Crystal, Space group, Method, Result
cubic BiCu6O8Br, "Fm-3m, no. 225", r2SCAN+U, calculated least direct gap 0.31 eV
monoclinic Sr2ScTaO6, "P21/c, no. 14", HSE, calculated least direct gap 5.16 eV; calculated band gap with spin-orbit coupling 5.06 eV